Computed values

* manganese scandium oxide (MnScO₃) (space group Pnma): r²SCAN+U volume 10.3 Å3/atom
* sodium nickel oxide (Na₃Ni₁₀O₂₀) (space group P-1): r²SCAN+rVV10 modulus of rigidity (G) 37 GPa, modulus of elasticity in tension 93 GPa
* Au(BF₄)F (space group P4/n): r2SCAN ΔH_f -2.12 eV atom⁻¹
* EuAl3 (space group Pm-3m): r2SCAN ΔH_f -0.25 eV atom⁻¹
* nickel cobalt iron selenide (NiCo₃FeSe₅) (space group C2): r2SCAN (remark: the magnetic order is undecided) magnetic moment 0.00 μB/atom
* barium protactinium oxide (Ba₂Pa₂O₇) (space group R-3m): r2SCAN volume 23.6 Å3/atom
* L21 Ni₂NbGa: PBE ΔH_f -0.35 eV atom⁻¹
* Au₄BrCl₃ (space group Pmm2), compare: mixture: PBE bandgap (GGA-PBE) 1.94 eV
* MgNiBi2 (space group Cmcm): r2SCAN theoretical density 8.89 g/cm3, energy above the lowest-energy combination of other phases 226 meV per atom, energy of cohesion 2.66 eV atom⁻¹, density of states at the Fermi level 0.43 per eV per atom
* Ba₃Cu₆O₈Br₂ (space group P4/mmm): r²SCAN+rVV10 magnetic moment 0.00 μB/atom
* scandium technetium carbide (Sc₃TcC₄) (space group Immm): r2SCAN modulus of rigidity (G) 129.3 GPa, modulus of elasticity in tension 317 GPa
* intermetallic Sc₂Cu₂In (space group P4/mbm): r2SCAN theoretical density 6.16 g/cm3, energy above the lowest-energy combination of other phases -50 meV per atom, energy of cohesion 4.07 eV atom⁻¹, density of states at the Fermi level 0.69 per eV per atom
* RbGd₃O₄F₂ (space group P-3m1): r²SCAN+rVV10 volume 15.8 Å3/atom
* bismuth hafnium tantalum oxide (BiHf₂TaO₈) (space group P2): HSE06 computed E_g 4.63 eV
* Ba2ZnP2 (space group Ibam): r²SCAN+rVV10 ΔH_f -1.11 eV atom⁻¹
* CsScBr4 (space group I41/a): PBE theoretical density 3.06 g/cm3, energy above the lowest-energy combination of other phases 58 meV per atom, energy of cohesion 3.49 eV atom⁻¹